DFT results

crystal & space group & system & theory & E(ε) − E(0) [meV/atom] & shear stress σs [GPa] \\
\hline
monoclinic CsRbBi2S4 & #5 & [100]–[010] shear strain: +1.2% & r²SCAN & 0.113 & 0.084 \\